DFT results

1. triclinic La6As2SbBi3 in P-1, phosphorus on the bismuth site (P(Bi)) (site 2 of 2), substituted fraction x = 1/9: PBEsol substitution energy -0.62 eV
2. trigonal In3GaSe2S2 in P3m1, zinc on the indium site (Zn(In)) (site 4 of 6), substituted fraction x = 1/18: rVV10 (remark: doubtful: the moment doesn't fit the electron count, so bands are partly filled on this k-mesh) computed energy separation between the highest filled and lowest empty states 0.000 eV